TlSc₄N₃ [P6₃/mmc]
functional: Boltzmann equation in the hybrid HSE06
relative weight of the Wigner coherence term in κ_lat at 300 K (BTE with the HSE06 hybrid functional): 1.00 %
HSE06 average phonon linewidth-to-frequency ratio at 300 K: 0.7 %

Sc₃PS₂ [Immm]
functional: r2SCAN
modulus of rigidity: 67 GPa
E-modulus: 164 GPa

Ga₈GeO₁₄ [Pmc2₁]
functional: r2SCAN
calculated EP at the smallest direct gap: 0.05 eV

CoSbTe [P2/m]
functional: r2SCAN+rVV10
net magnetic moment μ: 0.07 Bohr magnetons per atom

Hf₃O₃N₂ [Cmcm]
functional: r2SCAN
ρ_calc: 9.10 g/cc
E_compound − E_competing phases: 25 meV per atom
cohesive energy (E_coh): 7.61 eV per atom

ZnMnSnO₄ [P4₁22]
functional: r2SCAN, at 300 K with vibrations
phonon-corrected volume V at 300 K from the r2SCAN meta-GGA: 12.09 A^3/atom

CdAlSbSe [I2₁2₁2₁]
functional: r2SCAN
calculated lowest direct bandgap: 1.04 eV

AgCd₂GaSe₄ [Cm]
functional: r2SCAN+rVV10
ρ_calc: 5.64 g/cc
E_compound − E_competing phases: 50 meV per atom
cohesive energy (E_coh): 3.03 eV per atom
measured: AgCd2GaSe4 (orthorhombic wurtzite superstructure): density 5.763 g/cm³ (calculated from lattice parameters)

Zn₃In₂Te₆ [C2]
functional: r2SCAN+rVV10
enthalpy of formation: -0.48 eV per atom

Hf₅ZnSb₃ [P6₃/mcm]
functional: r2SCAN+rVV10, from the optical spectrum
free-carrier plasma frequency ωp: 2.82 eV

trigonal K₂GeF₆
functional: r2SCAN
ρ_calc: 3.50 g/cc
E_compound − E_competing phases: -67 meV per atom
cohesive energy (E_coh): 4.21 eV per atom
measured: density 3.32 g/cm³

In5Te6 [R-3m]
functional: r2SCAN+rVV10
enthalpy of formation: -0.40 eV per atom

LiPt₈P₂ [C2/m]
functional: r2SCAN
volume: 15.8 A^3/atom

Cu₂ZnO₄ [I4₁/amd]
functional: r2SCAN
volume: 10.9 A^3/atom

LiMn₂O(PO₄)₂ [Pnma]
functional: r2SCAN+U
net magnetic moment μ: 0.00 Bohr magnetons per atom

Cu₂ZnBr₄ [P-42m]
functional: HSE06
calculated band gap Eg: 2.77 eV